Simulation summary

| crystal | symmetry | system | theory | remark | defect formation energy [eV] |
|---|---|---|---|---|---|
| Cd3HgS4 | P1 | neutral Cd vacancy (site 4 of 6), 32-atom cell, from the pure elements | r²SCAN+D3(BJ)+SOC | doubtful: it includes the strain energy of another functional's geometry | 4.58 |